a mean-field microkinetic model on rev-vdW-DF2 (worse than guessing on published processes) run on Ru deposition on an Ru(0001) substrate by thermal ALD with sequential exposures to Ru(C(CH2)3)(CO)3 and N2H4, doses: 10 Pa for 2 s then 100 Pa for 10 s, with 5 s purges, tmm: trimethylenemethane (remark: this model missed its lab check; the model has no sink for the precursor's carbon, so any that stays limits growth; no growth of Ru, with solid C favoured; that may be false, as this functional puts deposition too far uphill) finished: net growth per cycle (GPC) of Ru at 100 °C = 0.00 atoms/nm², net growth per cycle (GPC) of Ru at 200 °C = 0.00 atoms/nm²